Within M06, CdIn2SiO6 in R-3 is found to have a calculated direct band gap of 3.503 eV.
Within HSE12s, PbTiO₃ (PTO) in R3m, No. 160 is found to have a calculated direct band gap of 3.635 eV.
Within HSE, Al₂AsIn₂P₃ in R3m, No. 160 (uniaxial [0001] strain of -1%) is found to have a calculated direct band gap of 1.861 eV.
Within PBE0+SOC, Al₇As₅Bi₃In in R3m, No. 160 (in the unit cell of InAl₇As₅Sb₃) is found to have a calculated direct band gap of 0.630 eV.
CsLuSeTe in R3m, No. 160 was studied in HSE, where its calculated direct band gap equals 2.448 eV.
H₂PbRb in C2, No. 5 was studied in N12-SX, where its calculated direct band gap equals 2.206 eV and its hole effective mass mh* harmonically averaged over directions equals 1.209 m0.
Within DD-r2SCANH, GaInO₇Zn₄ in P6₃/mmc, No. 194 (under biaxial strain of +2.4% in the (0001) plane, other dimensions fixed) is found to have a calculated direct band gap of 3.539 eV.
Within N12-SX, AsInSeZn in R3m, No. 160 is found to have a calculated direct band gap of 1.054 eV.
Within LC-ωPBE, C₂F₄InLu₃ in Cm, No. 8 is found to have a calculated direct band gap of 7.053 eV.
CaCl₄CsRb in I4mm, No. 107 was studied in DFT-LDA, where its calculated direct band gap equals 5.086 eV.
K2CdSiSe4 in I-42m was studied in SCAN, where its calculated direct band gap equals 2.894 eV.
Sr₂GeO₄ (strontium orthogermanate) in I4/mmm, No. 139 was studied in GGA-PBEsol, where its calculated direct band gap equals 3.306 eV.